formula	system	functional	remark	result
freestanding (-111)-oriented monoclinic HfO2 (P21/c) thin film with a thickness of 6 cation layers	bare, doped with 1 Al for Hf and 1 interstitial H per 44 Å² cell, dopants in the second cation layer	LDA on r²SCAN+rVV10 geometries	not checked against measurements	solution energy (taking up corundum and H2O and giving off monoclinic HfO2) 0.724 eV per Al; change on doping in the vacuum-level step (face near the dopants minus far face) 0.16 eV
a free-standing (100) film of 6 cation layers cut from polar orthorhombic (Pca21) ZrO2	polar axis c, 1×2 cell, bare, doped with 2 Al for Zr and 1 O vacancy per 51 Å² cell, dopants in the outermost cation layer	r²SCAN on r²SCAN+rVV10 geometries	not checked against measurements	solution energy (taking up corundum and giving off monoclinic ZrO2) 0.082 eV per Al; change on doping in the vacuum-level step (face near the dopants minus far face) 0.52 eV